r2SCAN predicts that Sr2Rh3Sb (P63/mmc) has an unscreened free-electron (Drude) plasma energy of 2.86 eV, a lowest unscreened intraband plasma energy over electric-field directions of 2.54 eV, a lowest plasmon energy ħω_pl of 11.46 eV, a LSPR quality factor −ε′/ε″ (λ = 633 nm) of 0.15, a percentage of solar radiation absorbed by an opaque slab of 41 % and a daylight transmittance of a 10 nm film of 27 %.
r2SCAN predicts that BaSrMgZn intermetallic (F-43m) has an average Ba Bader charge of 0.92 e, an average Sr Bader charge of 1.18 e, an average Mg Bader charge of -0.84 e and an average Zn Bader charge of -1.26 e.
r2SCAN+rVV10 predicts that NiAu2(CN)8·8H2O (P-1) has a site-projected magnetic moment of Ni of 1.69 Bohr magnetons.
r2SCAN gives Fe6Ge2B (P-62m) an optical dielectric constant (real part, 633 nm) of -2.2 and an imaginary dielectric function ε_2(633 nm) of 27.
r2SCAN predicts that LaY3Cu4 intermetallic (P4/mmm) has a volume of 21.6 Å3/atom.
r2SCAN + spin-orbit coupling gives Ga3AsSe3 (Cm) a r²SCAN energy gap with spin-orbit interaction of 0.82 eV. Measurements on Ga2.25As0.75Se2.25 (alloy, sphalerite, F-43m) find a band gap of 1.7 eV (conductivity and Hall vs temperature).
r2SCAN predicts that SrNi2Rh (R-3m) has a hyperbolic spectral bandwidth Δ(ħω) of 0.00 eV and an average interband contribution to Im(ε) in the 800–2500 nm range of 38.
r2SCAN gives yttrium platinum chromium oxide (YPtCrO6) (P-31c) a magnetic Curie temperature of 183 K, a mean-field ordering temperature of 222 K, a Curie–Weiss θ of 222 K and a magnon bandwidth of 155 meV.
r2SCAN gives ThAu2Al2 intermetallic (P4/nmm) an average Th Bader charge of 1.84 e, an average Au Bader charge of -2.58 e and an average Al Bader charge of 1.66 e.
r2SCAN predicts that CrNi2Ir intermetallic (P4/mmm) has an average Cr Bader charge of 0.97 e, an average Ni Bader charge of -0.05 e and an average Ir Bader charge of -0.87 e.
r2SCAN predicts that Ba2Ag4Ga3Sn (P-4m2) has a main component V_zz of the EFG tensor at Ba of 0.80 ×10²¹ V/m², a (V_xx − V_yy)/V_zz at the Ba site of 0.61, an unsigned quadrupole coupling constant (QCC) of Ba of 4.56 MHz, a highest nuclear quadrupole resonance frequency of barium of 2.42 MHz, a main component V_zz of the EFG tensor at Sn of -15.7 ×10²¹ V/m² and a (V_xx − V_yy)/V_zz at the Sn site of 0.00.
r2SCAN+rVV10 gives La8InBi5 intermetallic (I-4) a magnetisation μ_0M of 0.089 T and an electron spin polarisation at ε_F of 51 %.
r2SCAN gives SrMgGaAl2 intermetallic (Imm2) a R(450 nm) of 54 %, a R(550 nm) of 58 %, a R(633 nm) of 58 % and a R(650 nm) of 58 %.
r2SCAN+U predicts that Rb2CeNpO6 (Fm-3m) has a Np spin moment magnitude (with SOC) of 0.99 Bohr magnetons.
r2SCAN predicts that strontium zirconium fluoride (Sr2ZrF8) (C2/m) has an electron effective mass along b of 7.2 m₀.
r2SCAN+rVV10 gives C14H15N3O4 (P-1) a density of states effective mass for electrons of 3.2 m₀, an effective density of states in the conduction band at 300 K of 1.4e+20 cm⁻³, a spacing of the two lowest CBs of 0.19 eV, a hole effective mass of 2.1 m₀, a hole DOS mass m_dh of 5.8 m₀ and a valence band effective density of states N_v at 300 K of 3.5e+20 cm⁻³.